First-principles data

We ran PET-OMat-S (machine-learned potential) on InAl₂Bi₃ in Imm2, No. 44 (remark: metallic, and in good metals electrons carry most of the heat; the lattice part leaves out scattering by electrons, so may be too high) and found that its lowest Γ-point phonon frequency excluding acoustic modes (imaginary reported as negative) is 32.35 cm^-1, its orientation-averaged phonon thermal conductivity at 300 K is 6.858 W/mK and its Tr(κL)/3 at 300 K with zero isotopic mass variance is 6.861 W/mK.

When MoBr₆ in P3̄1m, No. 162 (pressure: 3 GPa) is calculated with HISS, the theoretical direct band gap is 0.700 eV.

We ran DD-r2SCANH+SOC on ZrSnPtSe₆ in Cm, No. 8 and found that its theoretical bandgap is 1.17 eV.

We ran r²SCAN on B₄N₃As in P3m1, No. 156 (under biaxial strain of -1.2% in the (0001) plane) and found that its DOS within ~0.2 eV of EF is 0.174 states/eV per atom and its strain energy per atom is 4.756 meV per atom.